{"formula": "tetragonal ScMnRuSi₂", "sg": "I4̄m2", "xc": "PET-OMat-S (machine-learned potential)", "C44 [GPa]": 66.70, "Poisson's ratio νH in the Hill approximation": 0.313, "polycrystalline longitudinal sound velocity [km s⁻¹]": 6.435, "S-wave velocity of the polycrystalline material [km s⁻¹]": 3.359, "θD from elastic constants [K]": 449.4}
{"formula": "rhombohedral CaZnSbH", "sg": "R3̄m", "xc": "MACE-MPA-0 (machine-learned potential)", "C44 [GPa]": 33.60, "Poisson's ratio νH in the Hill approximation": 0.213, "polycrystalline longitudinal sound velocity [km s⁻¹]": 4.301, "S-wave velocity of the polycrystalline material [km s⁻¹]": 2.596, "θD from elastic constants [K]": 310.2}
{"formula": "rhombohedral Al₅P₂AsSb₂", "sg": "R3m", "xc": "MACE-MPA-0 (machine-learned potential)", "C44 [GPa]": 28.20, "Poisson's ratio νH in the Hill approximation": 0.316, "Vickers hardness predicted by an empirical model [GPa]": 4.571, "polycrystalline longitudinal sound velocity [km s⁻¹]": 5.668, "S-wave velocity of the polycrystalline material [km s⁻¹]": 2.940, "θD from elastic constants [K]": 337.6}
{"formula": "tetragonal YCo₄Sn₆", "sg": "I4̄2m", "xc": "PET-OMat-S (machine-learned potential)", "C44 [GPa]": 51.36, "Poisson's ratio νH in the Hill approximation": 0.281, "polycrystalline longitudinal sound velocity [km s⁻¹]": 4.574, "S-wave velocity of the polycrystalline material [km s⁻¹]": 2.524, "θD from elastic constants [K]": 312.5}
{"formula": "tetragonal Rh₄Pt₅Zn", "sg": "P4/mmm", "xc": "MACE-MPA-0 (machine-learned potential)", "C44 [GPa]": 109.8, "Poisson's ratio νH in the Hill approximation": 0.330, "polycrystalline longitudinal sound velocity [km s⁻¹]": 4.652, "S-wave velocity of the polycrystalline material [km s⁻¹]": 2.344, "θD from elastic constants [K]": 318.6}
{"formula": "tetragonal Zr₂Si₂TeSe", "sg": "P4mm", "xc": "PET-OMat-S (machine-learned potential)", "C44 [GPa]": 40.92, "Poisson's ratio νH in the Hill approximation": 0.172, "polycrystalline longitudinal sound velocity [km s⁻¹]": 4.343, "S-wave velocity of the polycrystalline material [km s⁻¹]": 2.735, "θD from elastic constants [K]": 325.6}
{"formula": "rhombohedral Mn₃Sn₂", "sg": "R3̄m", "xc": "r2SCAN", "remark": "not the ground state; doubtful", "C44 [GPa]": 46.17, "Poisson's ratio νH in the Hill approximation": 0.196, "polycrystalline longitudinal sound velocity [km s⁻¹]": 3.995, "S-wave velocity of the polycrystalline material [km s⁻¹]": 2.457, "θD from elastic constants [K]": 302.0}
{"formula": "trigonal YInSn", "sg": "P3m1", "xc": "MACE-MPA-0 (machine-learned potential)", "C44 [GPa]": 36.20, "Poisson's ratio νH in the Hill approximation": 0.300, "polycrystalline longitudinal sound velocity [km s⁻¹]": 3.733, "S-wave velocity of the polycrystalline material [km s⁻¹]": 1.996, "θD from elastic constants [K]": 220.2}